Calculated properties

Crystal & Symmetry & Case & Functional & Remark & Result & expt. \\
\hline
Sc$_{4}$GeN$_{3}$ & P6$_{3}$/mmc & - & r2SCAN & - & bulk modulus B$_{0}$ 162 GPa & - \\
stannic selenide (SnSe$_{2}$) & I4$_{1}$/acd & - & r²SCAN+rVV10 & - & crystallographic density D$_{x}$ 5.08 g/cc; signed distance to the hull of all other phases (positive above) 71 meV/atom; cohesive energy 3.33 eV/atom & SnSe2 (P-3m1): cohesive energy = 3.03 eV per atom (heats of formation); SnSe2 (trigonal, P-3m1): density = 6.01 g/cm³ \\
Rh$_{2}$Ge$_{3}$Te$_{3}$ & R$\bar{3}$ & - & HSE06 & - & calculated band gap 0.72 eV & - \\
Tl$_{2}$Sc$_{6}$Sb$_{3}$Te$_{6}$(2$\bar{1}$$\bar{1}$2) surface & P$\bar{3}$1m & slab: large & r2SCAN & - & E$_{ad}$ of O using r²SCAN -0.49 eV & - \\
FeOsAl4 & I41/amd & neutral Fe vacancy & r2SCAN & - & total magnetic moment difference (cell with one vacancy minus perfect cell) 0.00 μ_B & - \\
V$_{4}$Mo$_{3}$Tc(120) surface & Pmmm & - & r2SCAN & - & work function φ 4.27 eV & - \\
Pt$_{4}$Al$_{3}$Ge$_{4}$ & R$\bar{3}$m & - & r2SCAN & - & net magnetization 0.00 μ_B/atom & - \\
ordered Mg$_{0.9375}$Zn$_{0.0625}$S & I$\bar{4}$3m & - & r2SCAN & - & bulk modulus B$_{0}$ 61 GPa & - \\
Ti$_{2}$RuIr(211) surface & P4/mmm & - & r2SCAN & - & work function φ 3.98 eV & - \\
CuAu$_{2}$TaTe$_{4}$ & P$\bar{4}$2m & - & r²SCAN+rVV10 & - & shear modulus 20 GPa; Young modulus 51 GPa & - \\
Ca$_{2}$PbF$_{6}$ & P$\bar{6}$ & - & r²SCAN+rVV10 & - & net magnetization 0.00 μ_B/atom & - \\
Rb$_{3}$ScBr$_{6}$ & P2$_{1}$/c & - & r²SCAN+rVV10 & - & E$_{f}$ -2.03 eV/atom & - \\
δ-Ni$_{2}$Al$_{3}$ & - & He$_\text{i}$ defect & r2SCAN & - & change in the cell's net magnetic moment due to a single helium interstitial 0.00 μ_B & - \\
ordered Na$_{0.5}$Li$_{0.5}$F & Pnma & - & HSE06 & - & calculated lowest direct bandgap 8.94 eV & - \\
AgCuGaBS4 & Pc & - & HSE06 & - & calculated band gap 2.96 eV & - \\
CsBeSiH$_{5}$ & Pnnm & neutral Va$_\text{Si}$ defect, Si-rich & r2SCAN & - & formation enthalpy 0.12 eV & - \\
Er$_{9}$Zr$_{2}$Co$_{2}$Ni$_{6}$Bi$_{11}$ & C2 & - & r²SCAN+rVV10 & - & crystallographic density D$_{x}$ 10.78 g/cc; signed distance to the hull of all other phases (positive above) 44 meV/atom; N(E$_{F}$) 0.07 per eV per atom & - \\
La2MnO4 & P42/ncm & (100) surface, another cut & r²SCAN+U & may be polar & E$_{surf}$ 1.44 J m-2 & - \\
ordered Na$_{0.75}$Li$_{0.25}$F & Pm$\bar{3}$m & - & HSEsol & - & calculated band gap 8.94 eV & - \\
ScZrRuCu & P4/nmm & - & r2SCAN & - & net magnetization 0.00 μ_B/atom & - \\
NaBa5GeBiO2 & Pnnm & (031) surface & r2SCAN & - & E$_{surf}$ 0.57 J m-2 & - \\
Ti$_{30}$WMo$_{6}$N$_{39}$ & C2/m & - & r2SCAN & - & E$_{f}$ -1.61 eV/atom & - \\
Bi$_{2}$Ge$_{3}$Se$_{6}$ & C2/m & - & r²SCAN+D4 & - & crystallographic density D$_{x}$ 6.31 g/cc; signed distance to the hull of all other phases (positive above) 50 meV/atom & - \\
Ba$_{2}$InSbO$_{6}$ & Fm$\bar{3}$m & - & r2SCAN & - & E$_{f}$ -2.41 eV/atom & - \\